First-principles data

HSE06 ΔSCF on r2SCAN+rVV10 geometries predicts that an F atom (bonded to B, and to Ti of the surface) of intact adsorbed BF3 on bare anatase-phase TiO<sub>2</sub> (101) substrate (coverage 0.86 per nm²) (remark: its lab check passed, but had no case like this) has a F 1s binding energy (referenced to the vacuum level of the adsorbate-free surface, calibrated to one measured line) of 691.02 eV.
PBEsol ΔSCF on r2SCAN+rVV10 geometries gives an F atom (in C4F5; bonded to C; one of 4 alike) of reacted hexafluorobutadiene (split into C4F5 (on Hf and O) and F (on Hf)) on fluorinated m-HfO<sub>2</sub>(001) with 7.6 bridging F/nm² (coverage 0.95 per nm²) (remark: its lab check passed, but had no case like this; one of several forms of this termination; the surface is metastable, as it has a lower form; other products may be lower) a F 1s binding energy (referenced to the vacuum level of the adsorbate-free surface, calibrated to one measured line) of 693.89 eV.